Simulation summary

Within transition-state theory on rev-vdW-DF2//r2SCAN+rVV10, the reaction Ru(tmm)(CO)3 → RuC7H6O3* (in which the surface's O-H bond parts; Ru(tmm)(CO)3 = tricarbonyl(trimethylenemethane)ruthenium) at a full inhibitor layer of (dimethylamino)trimethylsilane (bound by SiMe3(NMe2) + H* → SiC3H9* + C2H7N; 3.1 per nm²), less one molecule per cell, on monoclinic HfO2(-111) hydroxylated to 2.3 OH/nm² at terminal sites and 2.3 OH/nm² at bridging sites (1.31 nm² cell, gas at 10 Pa) (remark: not checked against measurements; the reference layer relaxed to a lower form; with estimated vibrations) is found to have an Arrhenius activation energy at 250 °C, relative to the adsorbed state of 0.96 eV, a log10[k(250 °C)/s⁻¹] for the adsorbed precursor state reacting of 3.9, a log10 of the reverse rate constant in s⁻¹ at 250 °C of 6.3 and a log10 of the one-way (forward) rate per site in s⁻¹ at 250 °C, with no reverse reaction of -8.7. The reaction [CH3O3S]* + Ru(tmm)(CO)3 → [CH3O3S]Ru(tmm)(CO)2* + CO (Ru(tmm)(CO)3 = tricarbonyl(trimethylenemethane)ruthenium) at a full inhibitor layer of methanesulfonic acid (bound by MeSO3H → CH3SO3* + ½ H2; 5.6 per nm²), less one molecule per cell, on TiN (100), bare (1.78 nm² cell, gas at 10 Pa) was studied in transition-state theory on optB88-vdW//r2SCAN+rVV10 (remark: not checked against measurements; from a constrained structure, not a true saddle; its electronic state is in doubt; with estimated vibrations), where its Arrhenius activation energy at 250 °C, relative to the adsorbed state equals 1.91 eV, its log10[k(250 °C)/s⁻¹] for the adsorbed precursor state reacting equals -7.1, its log10 of the reverse rate constant in s⁻¹ at 250 °C equals 2.8 and its lg of the reactive collision probability at the surface at 250 °C equals -16.4. Within transition-state theory on rev-vdW-DF2//r2SCAN+rVV10, the reaction Ru(tmm)(CO)3 → Ru(tmm)(CO)2* + CO* (Ru(tmm)(CO)3 = tricarbonyl(trimethylenemethane)ruthenium) at a full inhibitor layer of butylsilane (bound by SiH3(nBu) → SiC4H10* + H2; 6.3 per nm²) on bare Ru(0001) (1.57 nm² cell, gas at 10 Pa) (remark: not checked against measurements; from a constrained structure, not a true saddle; other bonds change too; the inhibitors move aside, over an unknown barrier; the reference layer relaxed to a lower form; with estimated vibrations) is found to have an Arrhenius activation energy at 250 °C, relative to the adsorbed state of 7.01 eV, a log10[k(250 °C)/s⁻¹] for the adsorbed precursor state reacting of -55.1 and a lg of the reactive collision probability at the surface at 250 °C of -70.8. The reaction Hf(MeCp)2Me2 → C14H19Hf* + H* (by C-H scission; Hf(MeCp)2Me2 = dimethylbis(methylcyclopentadienyl)hafnium) at a full inhibitor layer of acetic acid (bound by AcOH → C2H3O2* + ½ H2; 7.4 per nm²) on clean (110) surface of tungsten (1.48 nm² cell, gas at 10 Pa) was studied in transition-state theory on r2SCAN+rVV10 (remark: not checked against measurements; from a constrained structure, not a true saddle; the inhibitors move aside, over an unknown barrier; with estimated vibrations), where its Arrhenius activation energy at 250 °C, relative to the adsorbed state equals 4.44 eV, its log10 of the prefactor of the reaction from the adsorbed state in s⁻¹ at 250 °C equals 11.3, its log10[k(250 °C)/s⁻¹] for the adsorbed precursor state reacting equals -31.4 and its lg of the reactive collision probability at the surface at 250 °C equals -46.3.